DFT results

Crystal, Case, Functional, Remark, Result
"SiOCH, modeled as methylated amorphous SiO2 with 2.8 Si-CH3 and 1.4 OH per nm²", "reaction O-H* + HfCp(OMe)3 → O-Hf(C5H5)(OMe)2* + MeOH (HfCp(OMe)3 = (cyclopentadienyl)trimethoxohafnium), in-plane cell area 1.45 nm²", r2SCAN+rVV10, this method missed its lab check on barriers; one patch of a glass that a learned potential made; the slab may have a lower form, activation barrier (from the adsorbed state) 0.29 eV; transition-state energy (relative to the separated reactants) -0.84 eV
Si(110):H (1 H per top Si), "etch step (*Si)(*SiH)SiF2 + HCl(g) → (*Si)SiClF2 + *SiH2 (HCl breaking the Si-Si chain bond; once the site has reacted with 1 HF), A_cell = 1.25 nm²", HSE06-D3(BJ)//r2SCAN+rVV10 with a CCSD(T) cluster correction, r2SCAN+rVV10 missed its lab check on barriers, activation barrier (from the adsorbed state) 1.69 eV; transition-state energy (relative to the separated reactants) 1.49 eV; reverse barrier 1.43 eV